Computed values

Q: What does r2SCAN on r2SCAN+rVV10 geometries give for a vacuum-separated HfO2 (001) slab containing 4 cation planes and constructed from the non-centrosymmetric orthorhombic structure (space group Pca2_1) (polar axis c, bare, faces named by its polarization as cut) (remark: not checked against measurements; the film left that phase as it relaxed, and what it became depends on the search)?
A: The slab energy in excess of the bulk crystal divided by the total area of both surfaces is 1.633 J m⁻², the energy difference E − E_m (m: bulk monoclinic P21/c phase) is 729.2 meV per cation and the difference in vacuum energy level, positively poled face minus negatively poled face is 0.00 eV.

Task: estimate the one-shot HSE06 on r2SCAN+rVV10 orbitals and geometries result for a free-standing (111) film of 5 cation layers cut from polar orthorhombic (Pca21) Hf0.5Zr0.5O2 (polar axis c, Hf and Zr in alternate planes, with 1 × (O replaced by 2 Cl) on each face per 45 Å² cell) (remark: not checked against measurements; includes the effect of the field from its faces' net charge; it may have no barrier to the lower form; only metastable).
Answer: excess energy normalised to surface area, averaged over both sides, taking the crystal and free HCl and H2O at 0 K as zero 0.727 J m⁻², excess energy over the bulk monoclinic (P21/c) polymorph and free HCl and H2O molecules at 0 K 272.1 meV per cation and formation energy of the Cl-substituted slab from the clean slab and HCl with loss of H2O, per O replaced by 2 Cl (negative if favourable) -1.610 eV

Task: estimate the r2SCAN on r2SCAN+rVV10 geometries result for a vacuum-separated ZrO2 (101) slab containing 10 cation planes and constructed from the non-centrosymmetric orthorhombic structure (space group Pca2_1) (polar axis c, bare, faces named by its polarization as cut) (remark: not checked against measurements; the film left that phase as it relaxed, and what it became depends on the search).
Answer: slab energy in excess of the bulk crystal divided by the total area of both surfaces 1.679 J m⁻², energy difference E − E_m (m: bulk monoclinic P21/c phase) 438.6 meV per cation and difference in vacuum energy level, positively poled face minus negatively poled face 0.00 eV